Computed values

1. AlBN2 (#26), biaxially strained by +1% in the (001) plane, cell otherwise fixed: r2SCANh calculated bandgap 5.43 eV
2. stannite Ag2CoSnS4: HISS calculated bandgap 2.18 eV
3. SnSiO4 (#65), +1% [001] uniaxial strain: RS-DDH calculated bandgap 4.74 eV
4. CS2 (#64), under 6 GPa: HSE06+D3 calculated bandgap 2.86 eV
5. Re2FeSn3 (Cmmm): HSE06 calculated bandgap 0.00 eV
6. Ag2Al2S3O (Pc): PBEsol calculated bandgap 1.23 eV
7. CoNi8 (I4/mmm): PBEsol calculated bandgap 0.00 eV
8. MgLaAg2 (#166): PBEsol calculated bandgap 0.00 eV
9. Ag2TeI4 (#87): r2SCAN calculated bandgap 1.77 eV
10. Ga5P4Sb (#8): PBEsol calculated bandgap 0.74 eV
11. Cs2PdSe2 (#71): evGW0@r2SCAN calculated bandgap 2.44 eV
12. Ba4PBiO (#107): HSE06 calculated bandgap 1.11 eV
13. ThNBr (#129): DD-PBE0 calculated bandgap 3.67 eV
14. Cs3RbTl2In2Te4 (Pm): GW (G0W0 from r2SCAN) calculated bandgap 1.95 eV
15. MgCd2HgSe4 (#121): DD-r2SCANH calculated bandgap 1.90 eV
16. T′-La2CuO4, biaxially strained by -2.25% in the (100) plane, cell otherwise fixed: r2SCAN calculated bandgap 0.00 eV
17. Li2TlGaS4 (#82), with the lattice vectors of Li2TlGaSe4: GW (G0W0 from PBEsol) calculated bandgap 2.60 eV
18. CdInPSe (#160): GW (G0W0 from r2SCAN) calculated bandgap 1.33 eV
19. Ta3Cr (#123), (100)-plane biaxial strain: +2%: MS1 calculated bandgap 0.00 eV
20. NbB4 (#194): HSE06 calculated bandgap 0.00 eV
21. chalcopyrite ZnSiN2, (001)-plane biaxial strain: +0.5%: DD-r2SCANH calculated bandgap 5.19 eV
22. γ′-Ni3Al (#221), (110)-plane biaxial strain: +1.2%: HISS calculated bandgap 0.00 eV [observed: unstrained Ni3Al (Cu3Au type, Pm-3m): band gap 0 eV (a metal, no gap)]
23. HfAu5Al (#123): M11-L calculated bandgap 0.00 eV
24. FePb (#191): TM calculated bandgap 0.00 eV